According to r2SCAN+D4, C7H8N4Te (P21) (remark: doubtful: it includes the strain energy of another functional's geometry) has a ΔEf of -0.01 eV atom⁻¹.

According to DFT (PBEsol), La2Pt3Ag3 (Amm2) (ε_biax = +1.2% in the (001) plane) has an atomic volume of 20.6 A^3/atom.